PBE+D3(BJ) gives Bi₂InS₂SbTe₄ (space group #6) a formation energy of -0.31 eV per atom. PET-OMat-S+D3(BJ) (machine-learned potential) predicts that a sheet of CdI2-type MgBr2 (space group P-3m1) (1 layer) has a cleavage energy of 0.20 J/m². RPBE gives the NOTa(100) surface (space group #12) (18.6 Å film) an ionization potential of 6.72 eV. DFT-r2SCAN predicts that a sheet of GeS₃Sn (space group #14) (1 layer) has an ionization potential of 5.81 eV.